Y4GaTe2S (P2/m) by r²SCAN+rVV10 => enthalpy of formation -1.6 eV/atom